Computed values

[r2SCAN ΔSCF] glassy InGaZnO4, O atom (neighbours Ga at 1.85 Å (which has 5 O), Ga at 1.89 Å (5 O), Zn at 1.92 Å (5 O); 3.03 Å from the defect) at an O vacancy holding two H (charge 0; as two H on metals; the missing O was bonded to 1 Ga and 2 Zn; nearest metals Zn at 1.5 Å, Zn at 2.7 Å, Zn at 2.8 Å, Zn at 3.5 Å and Ga at 3.5 Å) (remark: not checked against measurements; a learned potential made the glass; the structure isn't a minimum in HSE06; includes a lasting rearrangement of the glass): O 1s XPS binding energy shift vs. the mean over O atoms in the defect-free film = -0.29 eV
[r2SCAN ΔSCF on r2SCAN+rVV10 geometries] silanol-terminated SiO2 (α-cristobalite, (101) face) with 4.9 single ≡Si–OH sites per nm², O atom (in CH4GaO; bonded to H and Ga; accepting an H bond from O) of the adsorbed product of the step O-GaMe2* + H2O → O-GaMe(OH)* + CH4 (earlier: GaMe3 binds at O-H and loses Me as CH4), θ = 0.61 nm⁻² (remark: not checked against measurements; the product may have lower forms): oxygen 1s core-electron binding energy shift (ΔCEBE) from O bonded to 2 H in gaseous H2O = -2.20 eV, initial-state O 1s chemical shift referenced to O bonded to 2 H atoms in the free H2O molecule = 0.13 eV, core-hole screening part of the O 1s CLS relative to O coordinated to 2 H in an isolated H2O molecule = -2.33 eV